Simulation summary

Formula  Symmetry  Theory  Distance to the next valence band [eV]
triclinic Cu2BaGeSeS3  P1  r²SCAN  1.21
RbErMgCl6  P-31c  r²SCAN+rVV10  0.00
rhombohedral GaCoO3  R-3  r²SCAN+U  0.08
cubic HoKFr2Cl6  Fm-3m  r²SCAN+rVV10  0.00
monoclinic TaGaSrO5  C2/c  r²SCAN  0.08
tetragonal Cu2BiLaO2Se2  P4mm  r²SCAN  0.00
tetragonal GaCs2H5  I4mm  r²SCAN  2.63
triclinic SrLiP3O9  P-1  r²SCAN  0.00
monoclinic ordered Ba2AsBr0.5Cl0.5  P2/m  r²SCAN+rVV10  0.01
Sr3AlAs3  Pnma  r²SCAN+rVV10  0.03
triclinic C10H8F2O2  P1  r²SCAN+rVV10  0.04
orthorhombic Sc6Ba5O14  Cmc21  r²SCAN  0.00